Simulation summary

## zinc-blende indium phosphide in F-43m
PBE results
CBM effective mass: 0.05 m₀
experimental value: electron mass = 0.077 m_e (at Γ)

## GaAlN2 in P3m1, +2% biaxial strain in the (11-20) plane
PBE+D3 results
hole effective mass mh* harmonically averaged over directions: 0.548 m₀
strain energy: 10.58 meV/atom
average in-plane stress (tensile positive): 7.691 GPa